First-principles data

Task: estimate the rev-vdW-DF2 result for subsurface F_i at the Si-terminated C49-TiSi2(021) surface (axes a < c < b, the most weakly bound atom of an adsorbed layer of 9.8 F atoms/nm² (8 per cell), with the others left on the surface, most stable site 2.37 to 4.73 Å deep) (remark: the real surface would probably be partly covered by its own adatoms).
Answer: height of the fluorine atom over the uppermost atoms of the pristine surface -3.14 Å, r(F–nearest Si) 1.79 Å, r(F–nearest Ti) 2.15 Å, minimum separation between this F and the remaining F adatoms 4.46 Å and QTAIM charge of F -0.96 e

Q: What does r²SCAN give for Lu on Hf's site next to Y on Hf's site in monoclinic HfO2 [P21/c] (in its lowest form at each charge) (remark: the pair may not be bound; its two charges lie on unlike sites or axes; not checked against measurements)?
A: The (0/-2) level relative to the valence band maximum is 0.28 eV, the shift per unit pressure of the (0/-2) defect level measured from the valence band edge, ET − EV is 6 meV/GPa and the shift per unit pressure of the (0/-2) trap depth measured from the conduction band edge, EC − ET is -1 meV/GPa.

Q: What does r²SCAN on HSE06 geometries give for Si on Y's site in cubic Y2O3 [Ia-3] (charge 0, spin 1/2, on the Y site with 6 O at a mean 2.28 Å, about C1 symmetry) (remark: this charge is never the stable one)?
A: The net spin magnetization summed over all O sites is 0.38 electrons, the net spin magnetization summed over all Si sites is 0.01 electrons and the net spin magnetization summed over all Y sites is 0.61 electrons.

Q: What does DD-r²SCAN give for a Cd-for-Zr substitution (Cd_Zr) in monoclinic ZrO2 (net spin 1 μB at charge +1 and 0 μB at charge 0) (remark: the same atoms are lower as another defect; such values missed their lab check)?
A: The vertical emission energy for radiative electron capture at charge state +1 is 3.57 eV.